DFT-PBE predicts that Pb3CGe2 (P3m1) has a volume of 28.7 Å³/atom.

DFT-r2SCAN predicts that ordered Si0.125Ge0.875 (Cm) (P = 4 GPa) has a volume of 21.4 Å³/atom.

DFT-r2SCAN gives RuCo3GeSi3 (R3) (remark: doubtful: it includes the strain energy of another functional's geometry) a formation energy of -0.39 eV/atom.

DFT-PBEsol predicts that ZrTaC2 (Fd-3m) has a density of 10.47 g/cm³, a mean distance to the nearest neighbour of 2.254 Å and a lattice constant a of 9.091 Å.

As measured, Ge (Fd-3m) has a Knoop hardness of 800 kgf/mm² (diamond, 298 K), a longitudinal speed of sound of 5400 m/s (low frequency), a transverse speed of sound of 3.18 km/s (298 K, quasi-isotropic) and a Debye temperature of 374 K (pure). GFN1-xTB (tight binding) gives diamond-cubic Ge (Fd-3m) a Vickers hardness (empirical estimate) of 5.108 GPa, a longitudinal speed of sound in a polycrystal of 4.813 km/s, a transverse speed of sound in a polycrystal of 2.615 km/s and an elastic Debye temperature of 299.6 K.

GW (G0W0 from PBE) predicts that 3R-moly disulfide (R3m) (biaxial ε∥ = -2%, (0001) plane) has a computed band gap of 1.28 eV.

rev-vdW-DF2 gives ordered Sn0.5Si0.5SeF (Pmn21) a volume of 22.6 Å³/atom.

r2SCAN+D3(BJ) gives ordered In0.5Ga0.25Al0.25N (Pm) (under uniaxial strain of +2% in the [001] direction) a volume of 13.2 Å³/atom.

DFT-PBEsol predicts that CaCd2P2 (P-3m1) (under uniaxial strain of -1.6% in the [11-20] direction) has a mean transverse strain of 0.438 %.

DFT (LDA) gives HfTa2NbC4 (Cmmm) a density of states within about 0.2 eV of the Fermi level of 0.320 states/eV per atom.

MACE-MPA-0 (machine-learned potential) predicts that Li2NbBiO6 (R-3) has a volume of 11.9 Å³/atom.

PET-MAD-S 1.6 (machine-learned potential) gives ordered Mg0.5Zn0.5O (R3m) (biaxial ε∥ = +1.6%, (0001) plane) a volume of 12.1 Å³/atom.

GFN1-xTB (tight binding) predicts that B8N7As (Fmm2) has a mean electron effective mass of 0.56 m_e.

DFT-PBEsol predicts that ReRu3 (P63/mmc) (biaxial ε∥ = +1.5%, (10-10) plane) has a lattice constant c of 4.347 Å, a density of 14.65 g/cm³, a mean distance to the nearest neighbour of 2.673 Å, a shortest distance from Ru to its first shell of neighbours of 2.671 Å, a longest distance from Ru to its first shell of neighbours of 2.759 Å and a strain normal to the (10-10) plane of -0.945 %.

DFT-PBEsol predicts that ordered HgSe0.75S0.25 (P-43m) (biaxial ε∥ = -1.2%, (001) plane) has a density of 7.961 g/cm³, a mean distance to the nearest neighbour of 2.595 Å, a shortest distance from S to its first shell of neighbours of 2.562 Å, a longest distance from S to its first shell of neighbours of 2.562 Å and a strain normal to the (001) plane of 1.809 %.

MACE-MPA-0 (machine-learned potential) predicts that TiPtSi (Pnma) (biaxial ε∥ = +1.2%, (100) plane) has a volume of 15.2 Å³/atom.

rVV10 gives α-molybdenum(III) chloride ((001) biaxial strain, ε∥ = -3.6%, ε⊥ = 0) a largest spin moment on one atom of 1.160 μB, an energy relative to the unstrained cell of 19.91 meV/atom and a mean in-plane stress, positive in tension of -4.238 GPa.

DFT-PBE predicts that ordered Sb0.5P0.5AsGa (Imm2) (remark: without LO-TO splitting) has a highest zone-center phonon frequency of 293 cm-1.

PBE+U predicts that Rb2Ni3GeF12 (R-3m) has a lattice constant a of 7.251 Å and a lattice constant c of 18.35 Å.

DFT (LDA) gives ordered InAl0.5Ga0.5O3 (R3) (remark: doubtful: it includes the strain energy of another functional's geometry) a formation energy of -2.24 eV/atom.

DFT-PBEsol gives Ti3SiO8 (Cmmm) (remark: without LO-TO splitting) a highest zone-center phonon frequency of 820 cm-1.

DFT-PBE predicts that TaW2B6 (P6/mmm) has a density of states within about 0.2 eV of the Fermi level of 0.447 states/eV per atom.

GFN1-xTB (tight binding) predicts that B2NAs (P3m1) has a density of states within about 0.4 eV of the Fermi level of 0.225 states/eV per atom.

PET-OMat-S+D3(BJ) (machine-learned potential) gives HfPtS4 (P2/m) a shear modulus (Hill average) of 25.66 GPa, a Young's modulus (Hill average) of 64.43 GPa and a Poisson's ratio (Hill average) of 0.256.